DFT results

DFT-r2SCAN predicts that Ru (space group Fm-3m) (under hydrostatic tension) (remark: run without spin, though a magnetic state lies lower at the highest stress; past the first instability in r2SCAN) has a stiffness of the softest long-wavelength acoustic wave (at 4% mean linear strain) of 93.2 GPa, a stiffness of the softest long-wavelength acoustic wave (at 8% mean linear strain) of 69.0 GPa and a stiffness of the softest long-wavelength acoustic wave (at 12% mean linear strain) of 51.0 GPa.